Simulation summary

*SiHF2 → *SiF2 + *H over Ir(100) was studied in harmonic transition-state theory on r2SCAN+rVV10//rev-vdW-DF2 (remark: the same calculation in rev-vdW-DF2 missed its lab check on barriers; the saddle is mainly another motion than the bond's breaking), where its log10(k1/s⁻¹), forward step, T = 200 °C equals 12.1, its log10(k1/s⁻¹), forward step, T = 300 °C equals 12.1, its log10(k1/s⁻¹), forward step, T = 400 °C equals 12.1 and its log10 of the reverse rate coefficient in s⁻¹ per surface site at 300 °C, for unit coverages of the reacting species equals -0.4.
Within harmonic transition-state theory on optB88-vdW//rev-vdW-DF2, *CHCHCCCHCHCC → *CCHCCCHCHCC + *H over Rh(100) (remark: the same calculation in rev-vdW-DF2 missed its lab check on barriers) is found to have a log10(k1/s⁻¹), forward step, T = 200 °C of 6.1, a log10(k1/s⁻¹), forward step, T = 300 °C of 7.3, a log10(k1/s⁻¹), forward step, T = 400 °C of 8.2 and a log10 of the reverse rate coefficient in s⁻¹ per surface site at 300 °C, for unit coverages of the reacting species of 7.6.
the reaction Ru(chd)(CO)3* → Ru(chd)(CO)2* + CO* on Ru(10-15) (chd: 1,3-cyclohexadiene) was studied in harmonic transition-state theory on r2SCAN+rVV10//rev-vdW-DF2 (remark: the same calculation in rev-vdW-DF2 missed its lab check on barriers; the barrier may be far too high, as the path may not begin at the reactant's lowest pose; it probably has a faster way to split), where its log10(k1/s⁻¹), forward step, T = 200 °C equals 7.5, its log10(k1/s⁻¹), forward step, T = 300 °C equals 8.2 and its log10(k1/s⁻¹), forward step, T = 400 °C equals 8.8.
Within harmonic transition-state theory on RPBE//rev-vdW-DF2, the cleavage reaction N2H4(a) → 2 NH2(a) on the (CH3)3CN-covered Mo(321) facet (3.0 (CH3)3CN per square nanometre) (1.67 nm² cell) (remark: the layer has a lower arrangement that the search missed; the layer rearranges into a higher form than its reference, and a lower one may exist; the search may have missed a lower arrangement of the layer) is found to have a log10(k1/s⁻¹), forward step, T = 200 °C of 9.8, a log10(k1/s⁻¹), forward step, T = 300 °C of 10.5, a log10(k1/s⁻¹), forward step, T = 400 °C of 11.0 and a log10 of the reverse rate coefficient in s⁻¹ per surface site at 300 °C, for unit coverages of the reacting species of -20.1.